Computed values

Task: estimate the PBEsol result for Si: silicon with 1 Ge and 1 P added, and 3 Si removed, in charge state −2, structure 178ebb.
Answer: energy relative to the initial configuration -0.28 eV